With DFT (r2SCAN), we obtain for a neutral vacancy on the iron sublattice (VFe) in FeCo3Al2 (P4/mmm) (24-atom supercell) a DOS near E_F (about ±0.4 eV) of 0.537 states/eV per atom, a spin polarization around the Fermi energy of -44.09 %, a total spin moment per cell of 16.16 μ_B and a largest atomic spin magnetic moment of 3.031 μ_B. With DFT (r2SCAN), we obtain for a neutral vacancy on the barium sublattice (VBa) (14-fold site) in Ba4Ag2O (P21/m) (28-atom supercell) a DOS near E_F (about ±0.4 eV) of 0.697 states/eV per atom. With DFT (r2SCAN), we obtain for ordered Zr0.75Ti0.25N (I4/mmm) a DOS near E_F (about ±0.4 eV) of 0.385 states/eV per atom. Calculations on tin replacing arsenic (SnAs) in Sc4GeAsTe2 (P2/m) (1/4 substitution) with DFT (PBEsol) yield a DOS near E_F (about ±0.4 eV) of 0.319 states/eV per atom. With DFT (r2SCAN), we obtain for VFeCoGa (F-43m) (remark: doubtful) a DOS near E_F (about ±0.4 eV) of 0.684 states/eV per atom, a spin polarization around the Fermi energy of 34.24 % and a largest atomic spin magnetic moment of 1.151 μ_B. With hybrid DFT (HSE06), we obtain for a neutral vacancy on the titanium sublattice (VTi) (site 3 of 3) in Ti7Co3 (P63mc) (40-atom supercell) a DOS near E_F (about ±0.4 eV) of 0.739 states/eV per atom. With DFT (r2SCAN), we obtain for palladium replacing niobium (PdNb) in D022 NbAl3 (1/9 substitution) a DOS near E_F (about ±0.4 eV) of 0.172 states/eV per atom. With hybrid DFT (HSE06), we obtain for Sb substituting for Si in TiTa2Si2 (P4/mbm) (1 in 12) a DOS near E_F (about ±0.4 eV) of 0.317 states/eV per atom. With HSE12s, we obtain for In substituting for Pd in BaPdRhGe2 (I-4m2) (1 in 5) a DOS near E_F (about ±0.4 eV) of 0.497 states/eV per atom. Calculations on a neutral Ag vacancy (site 3 of 3) in Ag5Cu4 (P-3m1) (36-atom cell) with r²SCAN+D3(BJ) yield a DOS near E_F (about ±0.4 eV) of 0.276 states/eV per atom. With r²SCAN+rVV10, we obtain for CaMg11Pd (C2/m) a DOS near E_F (about ±0.4 eV) of 0.453 states/eV per atom. With DFT (PBEsol), we obtain for a neutral vacancy on the arsenic sublattice (VAs) (site 4 of 4) in Ga6NAs4Sb (Cm) (36-atom supercell) a DOS near E_F (about ±0.4 eV) of 0.156 states/eV per atom. Calculations on Y2Fe2CSi2 (C2/m) with SCAN yield a DOS near E_F (about ±0.4 eV) of 0.435 states/eV per atom. Calculations on CaIrAu (Imma) with DFT (PBEsol) yield a DOS near E_F (about ±0.4 eV) of 0.651 states/eV per atom, a Voigt–Reuss–Hill shear modulus of 54.91 GPa, a modulus of elasticity (Hill average) of 145.3 GPa, a VRH Poisson's ratio of 0.324, a polycrystalline P-wave velocity of 4.086 km/s and a transverse wave speed c_T in a polycrystalline solid of 2.087 km/s. Calculations on Ru7Ir3 (P-6m2) with hybrid DFT (HSE06) yield a DOS near E_F (about ±0.4 eV) of 0.683 states/eV per atom. With OFR2, we obtain for a neutral Zr-on-Ta antisite (site 2 of 2) in ZrTa3C4 (I4/mmm) (40-atom cell) a DOS near E_F (about ±0.4 eV) of 0.290 states/eV per atom. Calculations on Si substituting for As (site 1 of 2) in In8N3As5 (I-4m2) (1 in 10) with DFT (r2SCAN) yield a DOS near E_F (about ±0.4 eV) of 0.199 states/eV per atom. Calculations on Sc12ZnIn3 (P4/mmm) with r²SCAN+rVV10 yield a DOS near E_F (about ±0.4 eV) of 1.369 states/eV per atom. Calculations on NbPt6Sn (P4/mmm) with MS-B86bl yield a DOS near E_F (about ±0.4 eV) of 0.602 states/eV per atom. With DFT (PBEsol), we obtain for indium replacing chromium (InCr) in C15 NbCr2 (Fd-3m) (1/16 substitution) a DOS near E_F (about ±0.4 eV) of 0.988 states/eV per atom. Calculations on lithium replacing silver (LiAg) in PdAu4Ag4 (I4/mmm) (1/12 substitution) with DFT (r2SCAN) yield a DOS near E_F (about ±0.4 eV) of 0.225 states/eV per atom. Calculations on Au6In2Sn (C2/m) with DFT (LDA) yield a DOS near E_F (about ±0.4 eV) of 0.347 states/eV per atom. With r²SCAN+rVV10, we obtain for a neutral Bi-on-As antisite in Ca2BiAs (P4/mmm) (32-atom cell) a DOS near E_F (about ±0.4 eV) of 0.342 states/eV per atom. With DFT (LDA), we obtain for TaSn3S6Se2 (Pm) a DOS near E_F (about ±0.4 eV) of 0.187 states/eV per atom.